Calculated properties

With r²SCAN, we obtain for Ba3Sn2Ge2 (No. 71) an interband ε_2 at 3 eV of 11 and an interband ε_2 at 5 eV of 6.3. With r²SCAN, we obtain for Nb3C2 (R-3c) an interband ε_2 at 3 eV of 15 and an interband ε_2 at 5 eV of 11. With r²SCAN, we obtain for Sc2NiIr3 (No. 166) an interband ε_2 at 3 eV of 15 and an interband ε_2 at 5 eV of 8.9. With r²SCAN, we obtain for Y6GaP2S3 (No. 12) an interband ε_2 at 0.5 eV of 26, an interband ε_2 at 0.75 eV of 15, an interband ε_2 at 1 eV of 14, an interband ε_2 at 1.25 eV of 13, an interband ε_2 at 1.5 eV of 9.8 and an interband ε_2 at 2 eV of 6.4. Calculations on Zr4Zn3In (No. 123) with r²SCAN yield an interband ε_2 at 0.5 eV of 44, an interband ε_2 at 0.75 eV of 40, an interband ε_2 at 1 eV of 34, an interband ε_2 at 1.25 eV of 26, an interband ε_2 at 1.5 eV of 26 and an interband ε_2 at 2 eV of 24. With r²SCAN, we obtain for Y2Ir4GeSi3 (No. 115) an interband ε_2 at 0.5 eV of 42, an interband ε_2 at 0.75 eV of 29, an interband ε_2 at 1 eV of 35, an interband ε_2 at 1.25 eV of 31, an interband ε_2 at 1.5 eV of 20 and an interband ε_2 at 2 eV of 17. With r²SCAN, we obtain for LaCu2Sn2 (P21/m) an interband ε_2 at 3 eV of 14 and an interband ε_2 at 5 eV of 8.3. With r²SCAN, we obtain for Ag3GeSe2S2 (C2) an interband ε_2 at 3 eV of 2.0 and an interband ε_2 at 5 eV of 6.5. Calculations on TaPdAl2 (No. 123) with r²SCAN yield an interband ε_2 at 3 eV of 16 and an interband ε_2 at 5 eV of 7.7. With r²SCAN, we obtain for Y2Rh3ZnSi4 (P-4m2) an interband ε_2 at 0.5 eV of 81, an interband ε_2 at 0.75 eV of 50, an interband ε_2 at 1 eV of 33, an interband ε_2 at 1.25 eV of 22, an interband ε_2 at 1.5 eV of 16 and an interband ε_2 at 2 eV of 11. With r²SCAN, we obtain for ZrNbAg (P4/nmm) an interband ε_2 at 3 eV of 17 and an interband ε_2 at 5 eV of 12. Calculations on Ba2InAl7 (No. 115) with r²SCAN yield an interband ε_2 at 0.5 eV of 26, an interband ε_2 at 0.75 eV of 26, an interband ε_2 at 1 eV of 22, an interband ε_2 at 1.25 eV of 20, an interband ε_2 at 1.5 eV of 25 and an interband ε_2 at 2 eV of 33.